Simulation summary

InGaZnO4 (amorphous, quench rate = 270 K/ps), O atom (bonded to 1 In, 1 Ga and 2 Zn at 1.83 to 2.24 Å), quenched structure 3, no defects by LAK on r2SCAN geometries (remark: such values missed their lab check; a learned potential made the glass) -> oxygen-17 quadrupolar coupling C_Q 2.56 MHz